Formula & Symmetry & System & Theory & Remark & Result \\
\hline
LiGaO$_{2}$ & P4/mmm, #123 & uniaxially strained by +0.8% along [001] & SevenNet-l3i5+D3(BJ) (machine-learned potential) & - & energy relative to the unstrained cell 0.746 meV/atom; uniaxial stress, positive in tension 3.510 GPa \\
GaAlNP & Pmm2, #25 & (001) plane strained biaxially by +2% & PBEsol & - & energy relative to the unstrained cell 6.084 meV/atom; mean in-plane stress, positive in tension 3.251 GPa \\
WTiO$_{4}$ & P$\bar{4}$2$_{1}$m, #113 & (001) plane strained biaxially by +4.5% & PBEsol & doubtful & energy relative to the unstrained cell 51.08 meV/atom \\
trigonal Te & P3$_{1}$21, #152 & (0001) plane strained biaxially by +1% & PBE+D3+SOC & - & energy relative to the unstrained cell 1.029 meV/atom; mean in-plane stress, positive in tension 0.465 GPa \\
Ba$_{3}$HfTi$_{2}$O$_{9}$ & P4/mmm, #123 & under +4.5% shear between [100] and [001] & PBE+U & - & energy relative to the unstrained cell 9.595 meV/atom; shear stress 4.969 GPa \\
ordered SrHf$_{0.5}$Zr$_{0.5}$O$_{3}$ & I4/m, #87 & (110) plane strained biaxially by -2% & MACE-MPA-0+D3(BJ) (machine-learned potential) & - & energy relative to the unstrained cell 13.46 meV/atom; mean in-plane stress, positive in tension -8.013 GPa \\
InAl2P3 & Cmc21 & -1.5% biaxial strain in the (001) plane & GFN1-xTB (tight binding) & - & energy relative to the unstrained cell 4.766 meV/atom; mean in-plane stress, positive in tension -2.281 GPa \\
TiTaC$_{2}$ & Pmmn, #59 & +2.4% uniaxial deformation along [100], cell otherwise fixed & MACE-MPA-0 (machine-learned potential) & - & energy relative to the unstrained cell 10.67 meV/atom; uniaxial stress, positive in tension 13.00 GPa \\
Hf$_{2}$Ti$_{2}$NbN$_{5}$ & R3m, #160 & (0001) plane strained biaxially by +0.5% & PET-OMat-S (machine-learned potential) & - & energy relative to the unstrained cell 0.694 meV/atom; mean in-plane stress, positive in tension 2.038 GPa \\
SnPtS4 & - & sheet, +3% uniaxial strain along a shortest lattice vector, other dimensions held & r2SCAN & - & energy relative to the unstrained cell 9.320 meV/atom; uniaxial stress, positive in tension 2.665 N/m \\
InAlO$_{3}$ & R32, #155 & (11$\bar{2}$0) plane strained biaxially by -0.75% & MACE-MPA-0 (machine-learned potential) & - & energy relative to the unstrained cell 1.169 meV/atom; mean in-plane stress, positive in tension -2.351 GPa \\
cubic BaF2 & Fm-3m & -0.8% uniaxial strain along [111] & PBE+D3 & - & energy relative to the unstrained cell 0.257 meV/atom; uniaxial stress, positive in tension -0.505 GPa \\
RuCo$_{3}$Si$_{4}$ & R3, #146 & (0001) plane strained biaxially by +1% & MACE-MPA-0 (machine-learned potential) & - & energy relative to the unstrained cell 2.819 meV/atom; mean in-plane stress, positive in tension 3.887 GPa \\
Mn$_{3}$Co$_{3}$AsP$_{2}$ & P$\bar{6}$2m, #189 & under +4.5% shear between [1$\bar{1}$00] and [11$\bar{2}$0] & PW91 & doubtful: it includes the strain energy of another functional's geometry & energy relative to the unstrained cell 6.389 meV/atom \\
PtNi3Al4 & Pm & +3% uniaxial strain along [010] & SevenNet-0 (machine-learned potential) & - & energy relative to the unstrained cell 4.415 meV/atom; uniaxial stress, positive in tension 3.784 GPa \\
HfTi$_{5}$N$_{6}$ & C2/m, #12 & (010) plane strained biaxially by +1.6% & GFN1-xTB (tight binding) & - & energy relative to the unstrained cell 6.169 meV/atom; mean in-plane stress, positive in tension 6.128 GPa \\
ordered Ga$_{0.5}$Al$_{0.5}$P$_{0.75}$As$_{0.25}$ & Amm2, #38 & +2.4% uniaxial deformation along [010], cell otherwise fixed & LDA & - & energy relative to the unstrained cell 5.765 meV/atom; uniaxial stress, positive in tension 3.681 GPa \\
ordered Hf$_{0.25}$Ti$_{0.75}$O$_{2}$ & Cm, #8 & under biaxial strain of -1.5% in the (100) plane, other dimensions fixed & MACE-MPA-0+D3(BJ) (machine-learned potential) & - & energy relative to the unstrained cell 6.808 meV/atom; mean in-plane stress, positive in tension -5.907 GPa \\
HfZrSe2Te2 & - & sheet, -1.5% biaxial strain in its plane & CHGNet 0.3.0 (machine-learned potential) & - & energy relative to the unstrained cell 1.627 meV/atom; mean in-plane stress, positive in tension -0.400 N/m \\
ordered Ge$_{0.375}$Si$_{0.625}$ & Cm, #8 & uniaxially strained by +2% along [100] & PET-OMAD-S (machine-learned potential) & - & energy relative to the unstrained cell 3.478 meV/atom; uniaxial stress, positive in tension 2.668 GPa \\
Cu3In2GaSe6 & P-4m2 & -0.5% biaxial strain in the (001) plane & PBEsol & - & energy relative to the unstrained cell 0.284 meV/atom; mean in-plane stress, positive in tension -0.348 GPa \\
RuAl$_{2}$ & I4/mmm, #139 & uniaxially strained by -1% along [100] & MACE-MPA-0 (machine-learned potential) & - & energy relative to the unstrained cell 0.905 meV/atom; uniaxial stress, positive in tension -2.138 GPa \\
FeAg & R$\bar{3}$m, #166 & (10$\bar{1}$0) plane strained biaxially by -0.8% & MACE-MPA-0 (machine-learned potential) & - & energy relative to the unstrained cell 1.062 meV/atom; mean in-plane stress, positive in tension -1.436 GPa \\
Ca$_{4}$GeN$_{4}$ & P2$_{1}$/c, #14 & (010) plane strained biaxially by -1.5% & r2SCAN & - & energy relative to the unstrained cell 4.474 meV/atom; mean in-plane stress, positive in tension -3.188 GPa \\
CoAl$_{3}$ & P4/mmm, #123 & uniaxially strained by +2.4% along [100] & EAM (force field) & - & energy relative to the unstrained cell 2.682 meV/atom; uniaxial stress, positive in tension 2.292 GPa \\
Ga$_{2}$CS & R3m, #160 & +2% uniaxial deformation along [0001], cell otherwise fixed & r2SCAN+D3(BJ) & - & energy relative to the unstrained cell 2.819 meV/atom; uniaxial stress, positive in tension 2.729 GPa \\
ordered CuGa$_{0.5}$Al$_{0.5}$O$_{2}$ & P$\bar{3}$m1, #164 & uniaxially strained by -1% along [0001] & PBEsol & - & energy relative to the unstrained cell 1.636 meV/atom; uniaxial stress, positive in tension -4.848 GPa \\
Sn$_{2}$Sb$_{2}$Se$_{5}$ & Cm, #8 & uniaxially strained by -1% along [100] & LDA & - & energy relative to the unstrained cell 0.517 meV/atom; uniaxial stress, positive in tension -0.605 GPa \\
Bi$_{8}$Te$_{9}$ & R$\bar{3}$m, #166 & under biaxial strain of +2% in the (0001) plane, other dimensions fixed & GFN1-xTB (tight binding) & - & energy relative to the unstrained cell 9.914 meV/atom; mean in-plane stress, positive in tension 2.357 GPa \\
ordered Ge$_{0.75}$Si$_{0.25}$O$_{2}$ & C2/m, #12 & -2.4% uniaxial deformation along [100], cell otherwise fixed & rigid-ion Morse (force field) & - & energy relative to the unstrained cell 7.641 meV/atom; uniaxial stress, positive in tension -11.44 GPa \\
TaNb$_{2}$Ru$_{3}$ & P4/mmm, #123 & under biaxial strain of -3.6% in the (100) plane, other dimensions fixed & SevenNet-0 (machine-learned potential) & - & energy relative to the unstrained cell 62.26 meV/atom; mean in-plane stress, positive in tension -18.32 GPa \\
SnSiGe2 & C2/m & +2% biaxial strain in the (001) plane & PBE & - & energy relative to the unstrained cell 6.964 meV/atom; mean in-plane stress, positive in tension 2.143 GPa \\